Calculated properties

| Crystal | Space group | System | Method | Result |
|---|---|---|---|---|
| InSnSb | I4mm | fixed InSnBi cell | GGA-PBEsol | mean nearest-neighbour (NN) spacing 3.268 Å; ⟨d⟩ from the Sb site to its 12 NNs 3.386 Å |
| KAgO2 | Cmcm | - | GGA-PBEsol | electron band mass 1.24 m₀ |
| RbNaIrF6 | P312 | - | GGA-PBEsol | lowest zone-center optical phonon frequency (negative if imaginary) 49.19 cm⁻¹ |
| Hf2TeSeH2Br2 | Pm | - | RPA@r2SCAN | enthalpy of formation -1.13 eV per atom |